Crystal; Space group; Case; Method; Remark; Result
amorphous HfO2 with 6.7 OH per nm²; -; "reaction O-H* + HfI4 → O-HfI3* + HI at a full inhibitor layer of (dimethylamino)trimethylsilane (bound by SiMe3(NMe2) + H* → SiC3H9* + C2H7N; 2.5 per nm²), less one molecule per cell,, 1.19 nm² cell, gas at 10 Pa"; transition-state theory on HSE06-D3(BJ)//r2SCAN+rVV10; "not checked against measurements; a higher saddle may lie on the way; a lower path may exist; from a constrained structure, not a true saddle; one patch of a glass that a learned potential made; the rate leaves out the wait in a deeper state, so may be far too fast; the top may be a constrained point on the way into the layer; with estimated vibrations"; "Arrhenius activation energy of the reaction from the adsorbed state (250 °C) 0.94 eV; log10 of the rate constant of the reaction from the adsorbed state in s⁻¹ (250 °C) 4.4; log10 of the reverse rate constant in s⁻¹ (250 °C) -3.0; log10 of the reaction probability per collision (250 °C) 0.0"
InGaZnO4; P2/m; Mg on Zn's site next to a vacancy of Zn, Ga and Zn ordered in rows, charge -1, spin 1/2, about C1 symmetry, nucleus: O with 2 Ga at 1.87 to 2.15 Å and 2 Zn at 2.00 to 2.03 Å, 2.53 Å from the atom with the most spin; r2SCAN on HSE06 geometries; "this charge is never the stable one; in a test radical the isotropic part was over 25% off the all-electron value"; "isotropic ¹⁷O hyperfine coupling a -10.9 MHz; axial ¹⁷O hyperfine coupling b (A∥ = a + 2b) -14.9 MHz"
surface reaction (CH3)3CNH2_ads → (CH3)3CNH_ads + H_ads on TiN(100), N/Ti termination; -; -; harmonic transition-state theory on r2SCAN+rVV10//rev-vdW-DF2; the same calculation in rev-vdW-DF2 missed its lab check on barriers; "log10 of the forward rate constant in s⁻¹ (200 °C) 3.1; log10 of the forward rate constant in s⁻¹ (300 °C) 4.8; log10 of the forward rate constant in s⁻¹ (400 °C) 5.9; log10 of the backward rate constant in s⁻¹ (300 °C, per site at unit coverages) 7.3; log10 of the reaction probability per collision from the gas (300 °C) -2.4"
a-Si3N4 with 4.3 NH2/nm² and 4.3 NH/nm²; -; butylsilane adsorbed, in-plane cell area 1.16 nm², pressure of the gas 10 Pa; transition-state theory on HSE06-D3(BJ)//r2SCAN+rVV10; "not checked against measurements; one patch of a glass that a learned potential made; the slab has a lower form"; log10 of the equilibrium fractional coverage by the intact molecule, ignoring reactions (250 °C) -6.2
substitutional Al on an In site with added H near the amorphous Al2O3/amorphous In3GaZn2O8 interface; -; distance from interface 1 into the amorphous In3GaZn2O8: 2.3 Å; HSE; "one site in one model; not checked against measurements"; passivation reaction energy (negative if exothermic) exchanging atoms with H2 molecules (Fermi level at mid-gap of amorphous In3GaZn2O8) -2.63 eV
pseudomorphic Ti on W(100); -; -; r2SCAN+rVV10; -; biaxial misfit strain (positive if stretched) (against bcc (100) at the same volume per atom) -2.7 %
amorphous In-Ga-Zn oxide (In:Ga:Zn = 2:3:1); -; "12 O atoms (those within 4 Å of the defect) at an O vacancy (charge +2; the missing O was bonded to 1 In and 2 Ga; nearest metals Ga at 2.2 Å, In at 2.3 Å, Ga at 2.4 Å, Ga at 3.4 Å and Zn at 3.5 Å)"; r²SCAN; "not checked against measurements; a learned potential made the glass; without the cell's charged background, about 0.2 eV higher per unit of positive charge"; mean initial-state O 1s binding-energy shift (relative to the same atoms without the defect) 0.35 eV
amorphous In-Ga-O with In:Ga = 1:5; -; H on metal at an O vacancy holding two H (charge 0); HSE06 on r2SCAN geometries; "such values missed their lab check, which had only other elements; a learned potential made the glass"; "size of the quadrupole coupling C_Q of ²H (mean over 4 sites) 0.082 MHz; size of the quadrupole coupling C_Q of ²H (lowest of 4 sites) 0.065 MHz; size of the quadrupole coupling C_Q of ²H (highest of 4 sites) 0.095 MHz; scatter (1σ) of the size of the quadrupole coupling C_Q of ²H (over 4 sites) 0.013 MHz"
single Mn atom adsorbed on monolayer WSe2; -; -; transition-state theory on rev-vdW-DF2 with r2SCAN+rVV10's prefactor; the same calculation in r2SCAN+rVV10 missed its lab check on barriers; rate per path of hopping in the easiest direction (25 °C) 1e+11 s⁻¹
silicon–hydrogen bond cleavage in SiHF2-H by HF under aqueous conditions; -; 3 extra explicit H2O, [etchant] = 1 M, associative pathway; ωB97M-V/SMD//B3LYP-D4; this method missed its lab check; "gas-phase electronic part of the Gibbs energy barrier at 25 °C 13.3 kJ/mol; continuum solvation part of the Gibbs energy barrier at 25 °C 0.6 kJ/mol; zero-point part of the Gibbs energy barrier at 25 °C -1.4 kJ/mol; thermal enthalpy part of the Gibbs energy barrier at 25 °C 2.4 kJ/mol; entropic (-TΔS) part of the Gibbs energy barrier at 25 °C 40.8 kJ/mol"
bare W(110); -; "reaction MoOCl4 → MoOCl3* + Cl* at a full inhibitor layer of butanal (bound by butanal → C4H7O* + ½ H2; 4.0 per nm²), 1.48 nm² cell, gas at 10 Pa"; transition-state theory on optB88-vdW//r2SCAN+rVV10; "not checked against measurements; a product has no bond to the surface, and might desorb; from a constrained structure, not a true saddle; the adsorbed precursor is ionized, so this holds only at about one per cell; the inhibitors move aside, over an unknown barrier; the product can fall back, so it assumes a further step that takes 1 s; the top may be a constrained point on the way into the layer; with estimated vibrations"; "log10 of the net rate per site in s⁻¹, ignoring competing reactions (250 °C) 0.9; log10 of the net rate per site in s⁻¹, ignoring competing reactions (400 °C) -2.4; log10 of the net rate per site in s⁻¹, ignoring competing reactions (550 °C) -4.5"
ScH2(NH2) → ScH(NH2) + H (gas phase); -; -; B2GP-PLYP-D3(BJ)//ωB97X-D3(BJ); not checked against measurements; bond dissociation energy at 0 K 3.07 eV
lone titanium adatom on suspended monolayer 1H-WS2 with one W and three of its coordinating S atoms missing, cut from the upper surface; -; adatom arriving from the upper side, at its relaxed position; r2SCAN+rVV10; -; "Bader charge of Ti 1.47 e; Hirshfeld moment of Ti 0.00 μB; net spin moment 0 μB; shortest Ti-S distance 2.31 Å; shortest Ti-W distance 2.83 Å"
GaF3 in the amorphous phase; -; reaction Ga* + 3 F* → Ga vacancy + GaF3(g) at a top Ga atom (originally bonded to 5 F), cell area 1.39 nm²; HSE06-D3(BJ)//r2SCAN+rVV10; "not checked against measurements; one site of one small amorphous model"; desorption energy of the etch product 2.78 eV
reaction Ru(CH2CHCHCH2)(CO)3(g) + 11 O3(g) → Ru(s) + 4 CO2(g) + 3 CO(g) + 11 O2(g) + 3 H2O(g); -; -; ωB97M(2) with measured sublimation enthalpies; the same calculation in ωB97M-V missed its lab check; reaction enthalpy at 298 K -42.74 eV
CH3N(CH2)CH2CHN(C)CH3* on Al/Co-terminated CoAl(110); -; -; rev-vdW-DF2; -; "net Bader charge on the adsorbate -1.26 e; work function change on adsorption (one adsorbate per 0.91 nm²) -1.59 eV; highest harmonic wavenumber of the adsorbate 3027 cm-1"
interstitial O2 molecule in amorphous In-Ga-Zn oxide (In:Ga:Zn = 1:4:1); -; at a site next to a void, relaxing in charge state 0 to triplet O2 with one O–Zn bond of 2.44 Å and the other O not bonded to any metal; HSE; "a learned potential made the glass; not checked against measurements, and a related check on crystals missed; one site in one model"; "transition level below conduction band (0/-2) 0.97 eV; transition level below conduction band (0/-1) 0.67 eV; transition level below conduction band (-1/-2) 1.26 eV"
H-terminated Si0.5Ge0.5(100)-(2×1) with one H per dimer atom; -; etch step (*GeH)(*Si)2SiH + H2O(g) → (*Si)2SiH(OH) + *GeH2 (H2O breaking the Si-Ge dimer bond), initial coordination shell of Si: H at 1.49 Å, two Si at 2.35 and 2.36 Å, Ge at 2.46 Å, rupture of the 2.46 Å bond, supercell area 1.22 nm²; rev-vdW-DF2//r2SCAN+rVV10; "r2SCAN+rVV10 missed its lab check on barriers; one random arrangement of the alloy"; "activation barrier (from the adsorbed state) 1.02 eV; transition-state energy (relative to the separated reactants) 0.85 eV; reverse barrier 1.50 eV; overall barrier (largest rise from any state to a later one) 1.02 eV"
cubic ruthenium aluminide; Pm-3m, no. 221; Pd diffusing by the vacancy mechanism, Ru-site species + V_Ru pair, chemical-potential range cut off by elemental precipitation or spontaneous vacancies, stability against other compounds not imposed; PBEsol on r2SCAN geometries; "the same calculation in r2SCAN missed its lab check; diffusion in real samples may be far faster"; "activation energy of diffusion with equilibrium vacancies (Ru-rich) 4.10 eV; activation energy of diffusion with equilibrium vacancies (Al-rich) 2.85 eV"
loss of one H from AlH2(N(CH3)3)* to form AlH(N(CH3)3)* and H* on Al-terminated Al3Ti(110); -; -; rev-vdW-DF2; this method missed its lab check; activation barrier from the adsorbed reactant 0.42 eV
gold grain boundary diffusion in fcc copper at the Σ9 (221)[1-10] symmetric tilt GB; -; -; GGA-PBEsol; "the same calculation in r2SCAN missed its lab check; may depend on the cell's width"; "migration barrier of the pair of substitutional Au and a vacancy on Cu sites (along [1-10]) 0.81 eV; migration barrier of the Au interstitial or interstitialcy (along [1-10]) 0.53 eV"
the gas-phase ion-pair formation e⁻ + BCl(NH3) → B(NH3)⁺ + Cl⁻ + e⁻; -; -; CCSD(T)//ωB97X-D3(BJ); not checked against measurements; thermochemical threshold energy at 0 K 7.15 eV
symmetric Σ13(431) grain boundary in FCC Ag with tilt axis [-111]; -; -; LAK + Landauer transport; the same calculation in r2SCAN missed its lab check; "specific resistance 0.130 fΩ m²; mean electron reflection probability 10.4 %; Landauer conductance per area 0.8016 ×10¹⁵ S/m²"
Mo(110), with half a layer of O in threefold hollows (2×1); -; N atom (bonded to 2 H and C, and to Mo of the surface) of intact adsorbed BuNH2, coverage 0.89 per nm²; r2SCAN ΔSCF on r2SCAN+rVV10 geometries; its lab check passed, but had no case like this; core-level N 1s binding energy (from the Fermi level, calibrated to one measured line) 399.88 eV